DFT results

GeSi2N4 (Cc), -2% (001) biaxial strain / HSE06@PBE / calculated band gap 4.97 eV
diamond cubic Si (Fd-3m) / PBE0 / calculated band gap 2.02 eV; vs measured: band gap 1.1 eV (crystalline)
LiSbBr4, nanosheet / hybrid DFT (HSE06) / calculated band gap 2.76 eV
MoTi3V2N6 (Pmm2), on the lattice of ZrTi3V2N6 / WC / calculated band gap 0.00 eV
PdAl2 (Fm-3m) / PW91 / calculated band gap 0.00 eV
Hg7SeSTe5 (Cm) / WC / calculated band gap 0.00 eV
Li4Na2HgPb (P4/mmm), +1.6% biaxial (001) strain at constant perpendicular cell length / WC / calculated band gap 0.00 eV
BiMoN3 (P4mm) / optB86b-vdW / calculated band gap 0.00 eV